crystal	symmetry	system	theory	remark	result
tetragonal La2Rh4ZnGa3	P-4m2	Ni atom occupying a Zn lattice site, 1/4 substitution	HSE06	-	density of states within about 0.4 eV of the Fermi level 0.384 states/eV per atom
tetragonal Ni4ZnAl3	P4/mmm	Ga atom occupying an Al lattice site (site 1 of 2), 1/12 substitution	r2SCAN	-	density of states within about 0.4 eV of the Fermi level 0.463 states/eV per atom
tetragonal LaYSbO2	I4mm	N atom occupying an O lattice site, 1/10 substitution	r2SCAN+D3(BJ)-ATM	-	density of states within about 0.4 eV of the Fermi level 0.168 states/eV per atom
trigonal Ta4V2C3	P3m1	neutral vanadium vacancy defect (site 1 of 2), 36-site supercell	MS-B86bl	-	density of states within about 0.4 eV of the Fermi level 0.450 states/eV per atom
tetragonal MnRh2Ga	P4/mmm	-	r2SCAN+rVV10	-	density of states within about 0.4 eV of the Fermi level 0.474 states/eV per atom; spin polarisation near the Fermi level 44.16 %; largest spin moment on one atom 3.931 μB
orthorhombic Fe3PtPd2	Pmmm	-	PBEsol	-	density of states within about 0.4 eV of the Fermi level 0.752 states/eV per atom; spin polarisation near the Fermi level -46.23 %; largest spin moment on one atom 2.992 μB
orthorhombic CaCu2GaGe	Imm2	-	PBEsol	-	density of states within about 0.4 eV of the Fermi level 0.380 states/eV per atom
trigonal TiMoAlN	P-3m1	-	r2SCAN+SOC	-	density of states within about 0.4 eV of the Fermi level 0.599 states/eV per atom
CoAg2Cu	Cm	Zn substituting for Cu, 1 in 9	r2SCAN	-	density of states within about 0.4 eV of the Fermi level 0.432 states/eV per atom; spin polarisation near the Fermi level -33.87 %; net spin moment of the cell 17.05 μB; largest spin moment on one atom 2.038 μB
hexagonal BaPd2Al9	P6/mmm	neutral Al on the Pd site, 24-site supercell	MS2	-	density of states within about 0.4 eV of the Fermi level 0.400 states/eV per atom
MoAl5	R-3c	Zn substituting for Mo, 12.5% Zn	r2SCAN+SOC	-	density of states within about 0.4 eV of the Fermi level 0.302 states/eV per atom
full-Heusler MnFe2Si	-	Be atom occupying a Fe lattice site, dopant: Be, 25%	r2SCAN	-	density of states within about 0.4 eV of the Fermi level 0.703 states/eV per atom; spin polarisation near the Fermi level -3.17 %; net spin moment of the cell 10.04 μB; largest spin moment on one atom 2.680 μB
triclinic Ge10Si5C	P1	neutral Ge vacancy defect (site 10 of 10), 32-site supercell	LDA	-	density of states within about 0.4 eV of the Fermi level 0.116 states/eV per atom
rhombohedral Zr4NbC5	R-3m	N atom occupying a C lattice site (site 1 of 3), dopant: N, 20%	mBEEF	-	density of states within about 0.4 eV of the Fermi level 0.236 states/eV per atom
La8SbP3Te4	R-3m	neutral P vacancy, 32-atom cell	LDA	-	density of states within about 0.4 eV of the Fermi level 0.479 states/eV per atom
rhombohedral Mg5Ta3N8	R-3m	neutral Mg vacancy defect (site 1 of 3), 32-site supercell	PBEsol	-	density of states within about 0.4 eV of the Fermi level 0.055 states/eV per atom
TiNbSi2As2	P4mm	-	LDA	-	density of states within about 0.4 eV of the Fermi level 0.315 states/eV per atom
rhombohedral CoCu2Al2	R3m	In atom occupying an Al lattice site (next to 9 Al and 3 Co), 1/14 substitution	PBEsol	-	density of states within about 0.4 eV of the Fermi level 0.629 states/eV per atom; spin polarisation near the Fermi level -32.08 %; net spin moment of the cell 6.717 μB; largest spin moment on one atom 1.122 μB
Nb2Pd9Sb	P4/mmm	neutral Nb vacancy, 24-atom cell	MS-PBEl	-	density of states within about 0.4 eV of the Fermi level 0.458 states/eV per atom
orthorhombic ScGe (scandium monogermanide)	Cmcm	As atom occupying a Ge lattice site, dopant: As, 12.5%	PBEsol	-	density of states within about 0.4 eV of the Fermi level 0.483 states/eV per atom
tetragonal LaYMn4Si4	P4/mmm	neutral Mn on the Si site (4-fold site), 30-site supercell	PBEsol	doubtful	density of states within about 0.4 eV of the Fermi level 0.752 states/eV per atom; spin polarisation near the Fermi level -14.23 %; net spin moment of the cell 17.18 μB; largest spin moment on one atom 1.781 μB
hexagonal Ni3C (nickel carbide)	P6_322	neutral C on the Ni site, 24-site supercell	HSE06	-	density of states within about 0.4 eV of the Fermi level 0.359 states/eV per atom
monoclinic Pd8AgZn2	C2/m	neutral Pd vacancy defect (site 2 of 4), 33-site supercell	SOGGA	-	density of states within about 0.4 eV of the Fermi level 0.872 states/eV per atom
Fe5Co2Ni	Pm	neutral Ni-on-Fe antisite (next to 1 Co, 5 Fe and 2 Ni), 32-atom cell	r2SCAN	-	density of states within about 0.4 eV of the Fermi level 0.636 states/eV per atom; spin polarisation near the Fermi level -58.03 %; net spin moment of the cell 71.54 μB; largest spin moment on one atom 2.988 μB